Computed values

Q: What does r2SCAN give for Rb<sub>2</sub>Ba<sub>3</sub>Mo<sub>3</sub>Re<sub>2</sub>O<sub>20</sub> in I-4, tetragonal?
A: The shear modulus is 15 GPa and the modulus of elasticity is 39 GPa.

Task: estimate the r2SCAN+rVV10 result for MgZn<sub>3</sub>Se<sub>4</sub> in I-42m, tetragonal.
Answer: shear modulus 25 GPa and modulus of elasticity 67 GPa

Q: What does r2SCAN give for Rb<sub>4</sub>Tl<sub>2</sub>PbHg<sub>8</sub>CdS<sub>16</sub> in F222, orthorhombic?
A: The shear modulus is 10 GPa and the modulus of elasticity is 26 GPa.

Task: estimate the r2SCAN result for SrLa<sub>12</sub>Sn<sub>2</sub>TcO<sub>24</sub> in P-1, triclinic.
Answer: shear modulus 38 GPa and modulus of elasticity 102 GPa

Q: What does r2SCAN give for ScNiCu2 in Pmmn?
A: The shear modulus is 50 GPa and the modulus of elasticity is 134 GPa.

Task: estimate the PBEsol result for WRu<sub>2</sub>Zn in Fm-3m, cubic.
Answer: shear modulus 120 GPa and modulus of elasticity 316 GPa

Q: What does r2SCAN give for Ta3Nb4N8 in P-6m2?
A: The shear modulus is 209 GPa and the modulus of elasticity is 519 GPa.

Q: What does r2SCAN give for Ba<sub>8</sub>Ca<sub>3</sub>HgSe<sub>4</sub>O<sub>24</sub> in Pm-3m, cubic?
A: The shear modulus is 68 GPa and the modulus of elasticity is 172 GPa.

Q: What does r2SCAN give for SrGaAlSiO<sub>6</sub> in P2<sub>1</sub>/c, monoclinic?
A: The shear modulus is 73 GPa and the modulus of elasticity is 187 GPa.

Q: What does r2SCAN give for KNi<sub>5</sub>InN<sub>2</sub> in P4/mmm, tetragonal?
A: The shear modulus is 26 GPa and the modulus of elasticity is 71 GPa.

Q: What does r2SCAN+rVV10 give for SnV<sub>2</sub>Br<sub>6</sub> in P-31c, trigonal?
A: The shear modulus is 6 GPa and the modulus of elasticity is 18 GPa.

Q: What does r2SCAN+rVV10 give for Tl<sub>4</sub>TiS<sub>4</sub> in P2<sub>1</sub>/c, monoclinic?
A: The shear modulus is 10 GPa and the modulus of elasticity is 26 GPa.